DFT results

| compound | case | theory | remark | isotropic ¹⁷O hyperfine coupling a [MHz] | axial ¹⁷O hyperfine coupling b (A∥ = a + 2b) [MHz] |
|---|---|---|---|---|---|
| ferroelectric orthorhombic hafnium(IV) oxide | point defect Ta(Hf), charge -2, spin 1/2, about C1 symmetry, nucleus: O with 4 Hf at 2.13 to 2.25 Å, 3.67 Å from the atom with the most spin | r2SCAN on HSE06 geometries | this charge is never the stable one; the electron may be partly the host's own; in a test radical the isotropic part was over 25% off the all-electron value | -6.78 | -1.62 |